SG4 run on In₂ZnSr₃ in P4/mmm finished: cell volume per atom = 31.0 Å3/atom
r2SCAN+D3(BJ)-ATM run on Ga₂Li₂STe₃ in C2 finished: cell volume per atom = 26.7 Å3/atom
SCAN run on BAl₃Sb₄ in P-4m2 finished: cell volume per atom = 26.4 Å3/atom
GFN1-xTB (tight binding) run on BeTe in P4₂/mnm finished: cell volume per atom = 22.6 Å3/atom